## SrPuO4 [R-3m, rhombohedral], oxygen-site phosphorus (4-fold site), 1-in-16 replacement
hybrid DFT (HSE06) results
net spin moment of the cell: 7 μB

## CuGePSe [R3m, rhombohedral], neutral antisite phosphorus on the selenium sublattice, periodic cell with 28 atoms
hybrid DFT (HSE06) results
density of states within about 0.4 eV of the Fermi level: 0.152 states/eV per atom

## Tl2LiAgIBrCl2 [Pmm2, orthorhombic]
MACE-MPA-0 (machine-learned potential) results
highest zone-centre vibration of the computed cell: 221.7 cm⁻¹

## BaPdAs [P-6m2, hexagonal]
HISS results
calculated band gap: 0.0 eV

## Ba4Ru3O10 [Cmce, orthorhombic], oxygen-site phosphorus (site 1 of 4), 1-in-20 replacement
DFT (r2SCAN) results
density of states within about 0.4 eV of the Fermi level: 0.365 states/eV per atom
spin polarisation near the Fermi level: -38.58 %
net spin moment of the cell: 5 μB
largest spin moment on one atom: 0.836 μB

## Zr5NbB4C [C2/m]
hybrid DFT (HSE06) results
formation energy: -0.6 eV per atom

## Ba2MgBi2 [Cmc21], (100) surface, 9.9 Å film
r²SCAN+D4+SOC results
remark: doubtful: it includes the strain energy of another functional's geometry
surface energy: 0.7 J/m²

## SnGe4SSe4 [R3m, rhombohedral]
DFT (PBEsol) results
lattice constant a: 3.939 Å
lattice constant c: 49.77 Å

## SrBe2PAs [I4mm]
DFT (r2SCAN) results
calculated band gap: 0.9 eV

## Ti3Ru3IrPt2Sn3 [Imm2, orthorhombic]
DFT (r2SCAN) results
density of states within about 0.4 eV of the Fermi level: 0.319 states/eV per atom
shear modulus (Hill average): 88.56 GPa
Young's modulus (Hill average): 233.4 GPa
energy of mixing from TiRuIrSn and TiRuPtSn in the I-4m2 structure: -3.181 meV/atom
Poisson's ratio (Hill average): 0.318
longitudinal speed of sound in a polycrystal: 5.228 km/s

## Ag2GeS2Te [Imm2, orthorhombic], (100) surface, 6.2-Å-thick slab
DFT (PBEsol) results
ionization energy: 5.2 eV

## Hf4MoPd3 [P4/mmm, tetragonal], (110) surface, 6.9-Å-thick slab
DFT (r2SCAN) results
remark: doubtful
density of states within about 0.2 eV of the Fermi level: 1.004 states/eV per atom

## cesium lead iodide dibromide (CsPbIBr2) [Cmc21, orthorhombic]
DFT (LDA) results
energy of mixing from CsPbI3 and CsPbBr3 in the Cmcm structure: 4.894 meV/atom

## Pt2Ni2Cu2Al9 [P3m1, trigonal], neutral platinum vacancy defect (site 1 of 2), periodic cell with 45 atoms
DFT (PBEsol) results
density of states within about 0.4 eV of the Fermi level: 0.226 states/eV per atom

## Yb3GdCu8 [P-4m2, tetragonal]
DFT (PBEsol) results
volume: 16 Å³ per atom

## CaHg2 [P6/mmm, hexagonal], neutral calcium vacancy defect, periodic cell with 36 atoms
r²SCAN+SOC results
density of states within about 0.4 eV of the Fermi level: 0.444 states/eV per atom

## Nb2Mn3Al [P63/mmc, hexagonal], (10-10) surface, 8.3-Å-thick slab
DFT (r2SCAN) results
remark: doubtful
work function: 4.3 eV

## Li4TeSeO8 [P2221, orthorhombic]
SOGGA results
mean electronic relative permittivity: 3.552
long-wavelength refractive index (mean over directions): 1.885

## ZrCrB [P4/nmm, tetragonal]
DFT (LDA) results
calculated band gap: 0.0 eV

## Zr3Ti2Ag [P4/mmm, tetragonal], (101) surface, 11.9-Å-thick slab
DFT (r2SCAN) results
density of states within about 0.2 eV of the Fermi level: 1.013 states/eV per atom

## CaInN, (100) slab, film thickness ~11 Å, plane indexed on the ordered lattice, Ag replacing the outermost In atoms
hybrid DFT (HSE06) results
work function: 3.5 eV

## RaBr4 [P-1, triclinic]
DFT (r2SCAN) results
formation energy: -1.6 eV per atom

## Y2Pt2Bi [P4/mbm, tetragonal]
DFT (r2SCAN) results
lattice constant a: 7.955 Å
lattice constant c: 3.597 Å

## BaSrZn2O4 [Amm2, orthorhombic]
DFT (r2SCAN) results
formation energy: -2.3 eV per atom